Computed values

Task: estimate the r2SCAN meta-GGA result for P-4m2 Si3Ge with 1.9×10²⁰ Te atoms/cm³ occupying 0.521% of the Si positions (ordered alloy host, neutral dopants in a periodic supercell, site with 2 Si and 2 Ge neighbors, lattice fixed at undoped r2SCAN values, C_2v site) (remark: not checked against measurements; another form is close in energy, and other methods may prefer it).
Answer: SOC-induced change in E_F − E_CBM (undoped host, rigid-band approximation, same electron concentration) -0.001 eV

Task: estimate the r2SCAN meta-GGA result for InSb (F-43m) with Si on 6.25% of the In sites (9.0×10²⁰ cm⁻³) (periodic array of neutral dopants, at the undoped r2SCAN+rVV10 lattice) (remark: not checked against measurements).
Answer: SOC-induced change in E_F − E_CBM (undoped host, rigid-band approximation, same electron concentration) -0.127 eV